Computed values

Compound & Symmetry & Case & Functional & Remark & Result \\
\hline
trigonal InGaAlSb$_{3}$ & P3m1, no. 156 & - & r2SCAN meta-GGA & without LO-TO splitting & ω$_{max}$(Γ) 318 cm⁻¹ \\
tetragonal ordered In$_{0.8}$Al$_{0.2}$Sb & I$\bar{4}$, no. 82 & - & r²SCAN+D3(BJ) & - & electron band mass 0.03 m₀ \\
rhombohedral Zr$_{2}$GaP & R$\bar{3}$m, no. 166 & - & OFR2 & - & mean atomic volume 19.0 Å³ per atom \\
monoclinic Ta$_{2}$S$_{5}$ & C2/m, no. 12 & - & r2SCAN meta-GGA & - & formation enthalpy -0.84 eV/atom \\
tetragonal PtNi$_{2}$Al$_{3}$ & P4/mmm, no. 123 & - & r2SCAN meta-GGA & - & electronic density of states near the Fermi level (within about 0.2 eV) 0.368 states/eV per atom; direction-averaged Drude plasma frequency 6.769 eV; ab-plane unscreened plasma frequency 7.029 eV; intraband plasma frequency ω$_{p}$ (E ∥ c) 6.214 eV; direction-averaged ρλ 8.480 10⁻¹⁶ Ω m²; resistivity–mean free path product in the basal plane 7.863 10⁻¹⁶ Ω m² \\
Ti2PtSi2 & Immm & - & HSE06 hybrid DFT & - & mean atomic volume 14.8 Å³ per atom \\
tetragonal LiMg$_{2}$AlSe$_{4}$ & I$\bar{4}$, no. 82 & - & HSE06 hybrid DFT & doubtful & directional harmonic mean hole mass ⟨1/m$_{h}$*⟩⁻¹ 0.633 m₀ \\
trigonal ordered Cd$_{0.75}$Zn$_{0.25}$Se & P3m1, no. 156 & - & evGW0@r²SCAN & - & calculated band-gap energy 1.69 eV \\
tetragonal TiCo$_{4}$Ge$_{3}$ & I4/mmm, no. 139 & - & r2SCAN meta-GGA & doubtful & formation enthalpy -0.20 eV/atom \\
trigonal Be$_{2}$HgZnTe$_{4}$ & P3m1, no. 156 & - & r²SCAN+D3(BJ) & - & mean atomic volume 26.5 Å³ per atom \\
trigonal MgBe$_{5}$S$_{2}$Te$_{4}$ & P3m1, no. 156 & -3% uniaxial strain along [0001] & GGA-PBEsol & without LO-TO splitting & ω$_{max}$(Γ) 628 cm⁻¹ \\
rhombohedral CuSnPTe & R3m, no. 160 & - & PET-MAD-S 1.6 (machine-learned potential) & - & Voigt–Reuss–Hill shear modulus 21.97 GPa; Young's modulus (Voigt–Reuss–Hill average) 58.61 GPa; stiffness matrix element C11 90.81 GPa; stiffness matrix element C12 43.52 GPa; stiffness matrix element C13 38.33 GPa; stiffness matrix element C33 108.5 GPa \\
CrB-type ScSi & - & - & GGA-PBEsol & without LO-TO splitting & ω$_{max}$(Γ) 398 cm⁻¹ \\
IrCu2Al4 & Cmmm & - & r2SCAN meta-GGA & - & mean atomic volume 14.3 Å³ per atom \\
orthorhombic OsTeSe & Pmn2$_{1}$, no. 31 & - & PET-OMat-S (machine-learned potential) & - & Voigt–Reuss–Hill shear modulus 76.50 GPa; Young's modulus (Voigt–Reuss–Hill average) 192.8 GPa; ν$_{H}$ 0.260; longitudinal sound velocity v$_{l}$ (polycrystalline) 4.789 km/s; S-wave velocity of the polycrystalline material 2.727 km/s; Debye temperature derived from elastic moduli 325.3 K \\
monoclinic Fr$_{2}$Ga$_{2}$Sb$_{2}$O & C2/m, no. 12 & - & AM05 & - & calculated band-gap energy 0.23 eV \\
orthorhombic Cu$_{5}$Al & Cmmm, no. 65 & on the lattice of Ni5Al & r2SCAN meta-GGA & - & average nearest-neighbour interatomic distance 2.467 Å; ⟨d$_{NN}$⟩ (Cu site, 12-fold coordination) 2.481 Å \\
cubic Cs$_{2}$NaGaF$_{6}$ & Fm$\bar{3}$m, no. 225 & - & GAM & - & ε(0) 7.9 \\
1T-TiS$_{2}$ & P$\bar{3}$m1, no. 164 & +2.4% shear strain between [1-100] and [11-20] & rVV10 & without LO-TO splitting & ω$_{max}$(Γ) 349 cm⁻¹ \\
trigonal BaSr$_{2}$CoSi$_{2}$O$_{8}$ & P$\bar{3}$m1, no. 164 & - & r2SCAN meta-GGA & doubtful & electron band mass 2.73 m₀ \\
ZrAuGa & P-6m2 & - & GGA-PBEsol & - & mean atomic volume 18.1 Å³ per atom \\
triclinic Al$_{3}$Ga$_{5}$Si$_{4}$O$_{20}$ & P1, no. 1 & - & SevenNet-0 (machine-learned potential) & - & formation enthalpy -2.51 eV/atom \\
IrNi & R-3m & - & r2SCAN meta-GGA & - & phonon-induced electrical resistivity parallel to the basal plane at room temperature 10.23 uOhm cm; phonon contribution to the c-axis resistivity at room temperature 9.314 uOhm cm; λ$_{ep}$ 0.444; electron mean free path at room temperature 4.891 nm \\
Zr2Ti2PbP & I4mm & - & MACE-MPA-0 (machine-learned potential) & - & Voigt–Reuss–Hill shear modulus 55.78 GPa; Young's modulus (Voigt–Reuss–Hill average) 147.2 GPa; stiffness matrix element C11 167.1 GPa; stiffness matrix element C12 116.3 GPa; stiffness matrix element C13 116.4 GPa; stiffness matrix element C33 198.8 GPa \\
orthorhombic HfSeH$_{2}$ & Pmn2$_{1}$, no. 31 & -1% uniaxial strain along [100] & PET-OMAD-S (machine-learned potential) & without LO-TO splitting & ω$_{max}$(Γ) 1422 cm⁻¹ \\
orthorhombic WPt$_{2}$Ni & Pmmm, no. 47 & - & PET-OMat-S (machine-learned potential) & - & mean atomic volume 14.4 Å³ per atom \\
tetragonal Re$_{2}$Al & I4/mmm, no. 139 & - & r2SCAN meta-GGA & - & electron-phonon resistivity at 300 K 15.1 uOhm cm \\
orthorhombic Ta$_{2}$NbWMo$_{2}$ & Cmmm, no. 65 & - & MACE-MPA-0 (machine-learned potential) & - & Voigt–Reuss–Hill shear modulus 81.78 GPa; Young's modulus (Voigt–Reuss–Hill average) 223.0 GPa; ν$_{H}$ 0.364; longitudinal sound velocity v$_{l}$ (polycrystalline) 5.309 km/s; S-wave velocity of the polycrystalline material 2.458 km/s; Debye temperature derived from elastic moduli 320.7 K \\
pyrite-type SiO$_{2}$ & Pa$\bar{3}$, no. 205 & at 6 GPa & vdW-DF3-opt1 & - & minimum optical phonon frequency ω$_{min}$ at the Γ point (imaginary modes negative) 328.8 cm⁻¹ \\
L12 TiPd$_{3}$ & - & +1.5% biaxial strain in the (111) plane & GGA-PBEsol & - & mean Fermi speed 2.019 10⁵ m/s; strain energy per atom 8.088 meV atom⁻¹; average in-plane normal stress (+ tensile, − compressive) 5.761 GPa \\
triclinic Na$_{2}$AlGaS$_{3}$Te & P1, no. 1 & - & vdW-DF3-opt2 & - & electron band mass 0.26 m₀ \\
monoclinic Zn$_{2}$Y$_{2}$Cu$_{2}$As$_{3}$P & Cm, no. 8 & - & GGA-PBEsol & without LO-TO splitting & ω$_{max}$(Γ) 296 cm⁻¹ \\